## HfO2 (Pca21), F on O's site next to Zr on Hf's site, charge 0, spin 1/2, on the O site with 3 Hf at a mean 2.10 Å, about C1 symmetry, nucleus: Hf with 7 O at 2.05 to 2.23 Å, 3.38 Å from the atom with the most spin
r2SCAN on HSE06 geometries results
remark: hardly checked against measurements for such a metal; the electron may be partly the host's own; the isotropic part lacks core polarization
¹⁷⁷Hf isotropic hyperfine parameter a<sub>iso</sub>: 22.1 MHz
¹⁷⁷Hf anisotropic hyperfine parameter b (A∥ = a + 2b): -0.81 MHz

## a single Zr adatom on Mo(211)
transition-state theory on PBEsol with r2SCAN+rVV10's prefactor results
remark: the same calculation in r2SCAN+rVV10 missed its lab check on barriers
rate constant k<sub>hop</sub>(25 °C) per path, easiest direction: 260000 s⁻¹
rate constant k<sub>hop</sub>(100 °C) per path, easiest direction: 6.5e+06 s⁻¹
rate constant k<sub>hop</sub>(250 °C) per path, easiest direction: 2.6e+08 s⁻¹
rate constant k<sub>hop</sub>(400 °C) per path, easiest direction: 2e+09 s⁻¹

## LaSi<sub>2</sub> (I4<sub>1</sub>/amd), randomly distributed substitutional Si on La sites, 19% of La sites, equivalent to 6.2 per 100 total lattice sites
GGA-PBEsol results
remark: many defects may have changed form on relaxing; not fully relaxed
crystal density: 4.68 g/cm^3
volumetric strain with respect to the ideal crystal with an equal number of sites (error bar of at least 0.5 percentage points): -2.0 %

## m-phase HfO<sub>2</sub> (P21/c) containing yttrium at 6.25% and tungsten at 3.12% of all cations, cell and ions relaxed to zero stress, single Hf<sub>29</sub>Y<sub>2</sub>WO<sub>64</sub> SQS cell
HSE06 results
mean static dielectric constant at fixed strain: 17.7
lowest eigenvalue of the clamped static dielectric tensor: 14.6
intermediate principal static κ at fixed strain: 18.3
largest principal static dielectric constant at fixed strain: 20.3

## clean InN(10-10) surface, reaction Ga(C2H5)3(g) → Ga(C2H5)2* + C2H5* (dissociative adsorption; Ga(C2H5)2 goes to the N atom and C2H5 to the In atom) at two bonded surface atoms (bare In and bare N), 1.61 nm² supercell
r2SCAN+rVV10 results
d(Ga-N) of the new bond, product: 1.88 Å
d(C-In) of the new bond, product: 2.19 Å

## α-Al<sub>2</sub>O<sub>3</sub> (R-3c), interstitial Ta, μ<sub>tot</sub>(q = 0) = 1 μB, μ<sub>tot</sub>(q = -1) = 2 μB, q = 0 in a metastable atomic configuration
HISS results
remark: one charge is never the lowest (negative U); the spin is unsure; such values missed their lab check
optical ionization energy (vertical) for electron detrapping from charge -1: 3.68 eV
E<sub>em</sub> for hole capture at q = -1 (vertical, if radiative): 5.77 eV

## non-crystalline In–Ga–Zn oxide with [In]:[Ga]:[Zn] = 3:2:1, In atom (bonded to 6 O; 2.25 Å from the defect) at an O vacancy (charge +2; the missing O was bonded to 2 In, 1 Ga and 1 Zn; nearest metals In at 2.3 Å, In at 2.3 Å, Ga at 2.3 Å, Zn at 2.4 Å and Ga at 3.6 Å)
HSE06 on r2SCAN geometries results
remark: such values missed their lab check, which had only other elements; a learned potential made the glass; includes a lasting rearrangement of the glass
C_Q(¹¹⁵In): 118 MHz

## amorphous As<sub>2</sub>Se<sub>3</sub> network, reaction As-As + HF → As-F + H-As of one molecule with one As-As bond, at one 2.57 Å bond picked for a low product, with the attacked As bonded to 2 Se and 1 As, and the leaving As to 2 Se and 1 As at angles of 97° and 98° to the bond
PBE0-D3(BJ) on r2SCAN+rVV10 geometries results
remark: a learned potential made the glass
calculated supercell bandgap at the Γ point prior to insertion of the molecule: 2.62 eV
calculated zone-centre energy gap of the cell before the neighbouring molecule reacts: 2.62 eV
calculated product-state energy gap of the cell at the Gamma point: 2.63 eV

## cluster of 4 Pd atoms on the clean (100) surface of distorted cubic TaN, unreacted on the surface
r2SCAN+rVV10 results
remark: this method missed its lab check; the slab's magnetism may be an artefact; a soft, vacancy-free slab, unlike the real crystal
energy of the heaped or upright form relative to the flat-lying form: 0.53 eV

## Si/Ti-terminated Ti<sub>5</sub>Si<sub>3</sub>(0001) with one Ti atom 0.2 Å below the surface replaced by Sn
rev-vdW-DF2 results
Sn height above the topmost atoms of the clean surface: 0.02 Å
Sn displacement from the ideal lattice site: 0.30 Å
nearest Sn–Si separation: 2.78 Å
nearest Sn–Ti separation: 2.90 Å
atoms-in-molecules (AIM) charge of tin: -0.29 e
largest atomic displacement in the host lattice: 0.35 Å

## an As vacancy with added Cl near the interface of Al2O3 on As-terminated In0.5Ga0.5As(001), 1.1 Å into the In0.5Ga0.5As from interface 1, the upper As-terminated (001) face of In0.5Ga0.5As against Al2O3
HSE06 results
remark: one site in one model; includes a wider rearrangement of the stack; its depth differs with its charge; not checked against measurements
detachment energy of chlorine as a free atom, with the charge state staying at 0: 3.74 eV

## zinc-blende CdTe (F-43m), Te self-interstitial, total spin moment of 1 μB in the +1 charge state and 0 μB in the 0 charge state
HISS results
remark: such values missed their lab check
vertical emission energy for radiative capture of an electron by the defect in charge state +1: 1.09 eV
optical ionization energy (vertical) for electron detrapping from charge 0: 1.72 eV
E<sub>em</sub> for hole capture at q = 0 (vertical, if radiative): 0.13 eV
vertical optical ionization energy, hole to the valence band, initial charge state +1: 0.76 eV

## Al DB with three N back bonds near the Si<sub>3</sub>N<sub>4</sub>/Al<sub>0.25</sub>Ga<sub>0.75</sub>N interfaces on the polar faces, 0.7 Å into the Al0.25Ga0.75N from interface 1, the metal face, (0001), of Al0.25Ga0.75N against Si3N4, total charge 0, reaction: Al• + H2 → Al-H + H
r2SCAN+rVV10 results
remark: one path at one site in one model; not checked against measurements
reaction energy at infinite separation of reactants and products: 1.00 eV

## amorphous La2O3, reaction La-O + CH3OH → La-OCH3 + H-O of one molecule with one La-O bond, at one 2.37 Å bond picked for a low transition state, with the attacked La bonded to 5 O, and the leaving O to 4 La at angles of 103°, 112° and 139° to the bond
PBE0-D3(BJ) on r2SCAN+rVV10 geometries results
remark: the same calculation in r2SCAN+rVV10 missed its lab check on reaction energies; a learned potential made the glass; other bonds change too; the search is unsure in glasses with a metal; the molecule falls apart with no barrier; the attacked bond doesn't fully break
reaction energy relative to the gas-phase molecule and the pristine glass (negative = exothermic): -0.87 eV

## Ni<sub>2</sub>Si (Pnma), Re diffusing by the vacancy mechanism, at a Ni lattice site with a paired Ni vacancy, cell axes ordered b < a < c
optB86b-vdW on r2SCAN geometries results
remark: not checked against measurements
E<sub>b</sub>(solute–vacancy), with E<sub>b</sub> > 0 for attraction: 0.12 eV

## single H₂O (molecular or dissociated into 2 OH) in a-GaZnO (Ga:Zn = 5:1), mean of sites beside voids, Fermi energy at the conduction band bottom, against gas-phase H₂O
HISS results
remark: a learned potential made the glass; not checked against measurements, and a related check on crystals missed; without dispersion
E<sub>f</sub> at q = 0, two OH groups: -0.39 eV
E<sub>f</sub> at q = 0, intact molecule: -0.40 eV